Compound; Space group; Theory; Remark; Formation energy [eV/atom]
ScPO4; I-4; GGA-PBE; -; -2.83
YLuTa2O8; P2; MACE-MPA-0 (machine-learned potential); -; -3.45
HfVO4; P21/c; GGA-PBEsol; doubtful; -2.90
NaP₂BiSe₆; P2₁, #4; r²SCAN+rVV10; doubtful: it includes the strain energy of another functional's geometry; -0.43